{"formula": "W2MoO9", "sg": "P4/mmm", "case": "at 4 GPa", "xc": "DFT-PBEsol", "electronic DOS in a window of about ±0.4 eV centered on the Fermi energy [states/eV per atom]": 0.214}
{"formula": "CdHgSSe", "sg": "P3m1", "case": "-3% biaxial strain in the (0001) plane, other dimensions held", "xc": "optB88-vdW", "frequency of the lowest Γ-point optical mode (negative values denote imaginary frequencies) [cm-1]": 13.03}
{"formula": "AlBNSb", "sg": "Pmm2", "case": "at 3 GPa", "xc": "PBE+D3(BJ)", "unit cell dimension a [Å]": 2.823, "lattice parameter b [Å]": 5.292, "unit-cell parameter c [Å]": 7.900, "mass density [g/cm^3]": 4.884, "mean nearest-neighbor separation [Å]": 1.762, "d_min(B–first shell) [Å]": 1.336}
{"formula": "Hf1 O8 Zr3", "sg": "Cmmm, no. 65", "xc": "DFT-r2SCAN", "atomic volume [Å3/atom]": 10.9}